We ran GGA-PBEsol on Ca4TeO3 [Pm-3m] (remark: doubtful: the cell and its end members may not have kept one structure) and found that its energy of mixing ΔE_mix (reference states: CaO and CaTe, both in space group Fm-3m) is 683.6 meV atom⁻¹.